DFT results

| compound | space group | experiment | functional | formation energy [eV/atom] |
|---|---|---|---|---|
| siliceous ferrierite (SiO2) | Immm | SiO2 (alpha quartz, P3121): formation enthalpy = -910.94 kJ/mol, or -3.1471 eV/atom | DFT (r2SCAN) | -3.0 |
| V₂Ge₂C | P6₃/mmc, no. 194 | - | DFT (r2SCAN) | -0.4 |
| PbGaF₇ (lead gallium fluoride) | Imma, no. 74 | - | SCAN | -2.3 |
| Co2NiPt4Au2 | C2/m | - | DFT (r2SCAN) | 0.0 |